First-principles data

1. wurtzite-type GaN with neodymium substituted on 8.33% of the cation sites, 0 GPa, one Ga₄₄Nd₄N₄₈ quasirandom supercell, spatially uniform +P to −P switching through P6_3/mmc: HSE06 on r2SCAN+rVV10 geometries (remark: 4f levels left out) theoretical VBM–CBM gap (at the transition state) 2.46 eV
2. non-polar orthorhombic (Pbcn) HfO2 with Ce on 3.12% of the cation sites, stress-free, one quasi-random Hf31CeO64 cell: HSE06 on r2SCAN+rVV10 geometries (remark: not checked against measurements) theoretical VBM–CBM gap (counting any defect levels) 4.32 eV
3. Ba-doped polar orthorhombic ZrO₂ (Pca2₁) with Ba on 3.12% of cation sites and charge-compensating vacancies on 1.56% of O sites, (111) film, -3% biaxial strain, one Zr₃₁BaO₆₃ SQS: HSE06 on r2SCAN+rVV10 geometries (remark: not checked against measurements) theoretical VBM–CBM gap (counting any defect levels) 5.24 eV